DFT results

ωB97X-D3(BJ) predicts that the gas-phase ligand exchange ScBr3 + SiF4 → ScBr2F + SiBrF3 has a Sc-F distance (new bond, first product) of 1.82 Å, a Mayer bond order of the new Sc-F bond in the first product of 0.98, a net atomic charge of Sc in the first product by Hirshfeld partitioning of 0.73 e, a Si-Br distance (new bond, second product) of 2.16 Å, a Mayer's bond order for the new silicon-bromine bond in the second-listed product of 1.27 and a partial atomic charge of silicon in the second product (Hirshfeld method) of 0.56 e.